First-principles data

BaMgPt₂Zn (space group I4̄m2) by HSE06 -> single-crystal elastic constant C33 114.8 GPa, single-crystal elastic constant C44 33.28 GPa, Poisson's ratio νH in the Hill approximation 0.331, polycrystalline P-wave velocity 3.459 km s⁻¹, isotropic aggregate VS 1.737 km s⁻¹, Debye temperature from elastic constants 207.3 K